{"compound": "tetragonal Ti3Mn2Ru", "space_group": "P4/mmm", "method": "DFT (r2SCAN)", "DOS at E_F [per eV per atom]": 0.62}
{"compound": "monoclinic Sr2Pd6InGe", "space_group": "C2/m", "method": "DFT (r2SCAN)", "DOS at E_F [per eV per atom]": 0.31}
{"compound": "tetragonal Zr2CrIr2CuAl2", "space_group": "P-4m2", "method": "DFT (r2SCAN)", "Im ε_inter at ħω = 3 eV": 17, "Im ε_inter at ħω = 5 eV": 13}
{"compound": "tetragonal Ba7AgSb2O2", "space_group": "I4/mmm", "method": "r²SCAN+rVV10", "volume [Å^3/atom]": 34.2}
{"compound": "monoclinic LiTlZnBr4", "space_group": "P21/m", "method": "r²SCAN+rVV10", "lithium electric field gradient (V_zz) [×10²¹ V/m²]": -0.072, "η_Q(Li)": 0.39, "size of the Li NMR quadrupolar coupling C_Q [MHz]": 0.070, "highest Li NQR frequency [MHz]": 0.036, "thallium electric field gradient (V_zz) [×10²¹ V/m²]": -6.14, "η_Q(Tl)": 0.05}
{"compound": "tetragonal Cu4ZrTe4", "space_group": "I-42m", "method": "r²SCAN+rVV10", "zirconium electric field gradient (V_zz) [×10²¹ V/m²]": -1.15, "η_Q(Zr)": 0.00, "size of the Zr NMR quadrupolar coupling C_Q [MHz]": 4.88, "highest Zr NQR frequency [MHz]": 1.46, "tellurium electric field gradient (V_zz) [×10²¹ V/m²]": -8.88, "η_Q(Te)": 0.30}
{"compound": "orthorhombic Cu2SnO3", "space_group": "Imm2", "method": "DFT (r2SCAN)", "copper electric field gradient (V_zz) [×10²¹ V/m²]": 8.58, "η_Q(Cu)": 0.05, "size of the Cu NMR quadrupolar coupling C_Q [MHz]": 45.6, "highest Cu NQR frequency [MHz]": 22.8, "tin electric field gradient (V_zz) [×10²¹ V/m²]": 8.07, "η_Q(Sn)": 0.02}
{"compound": "hexagonal Ca2CuZn2As3", "space_group": "P63/mmc", "method": "DFT (r2SCAN)", "convex hull distance ΔE_hull [meV/atom]": 0.0, "E_coh [eV atom⁻¹]": 3.31, "ρ [g/cm3]": 5.07}